Computed values

When (001)-oriented polar orthorhombic Hf0.5Zr0.5O2 (space group Pca2_1) between short-circuited oxygen-terminated IrO2(100) electrodes (8 cation planes thick, ordered alloy, rutile IrO2 strained to fit the film, abrupt single-domain model, polarization counted from cubic fluorite, with 1/2 O added and 1/2 H added for each outermost cation at its top interface, polarized away from the top interface) is calculated with spin-polarized r²SCAN+rVV10 on geometries relaxed without spin (remark: not checked against measurements; the reference film became distorted at an interface; includes any change in the interface's reconstruction), the uncorrected OH incorporation energy at the interface, relative to the stoichiometric interface and to O2 and H2 at 0 K is -0.85 eV per OH added.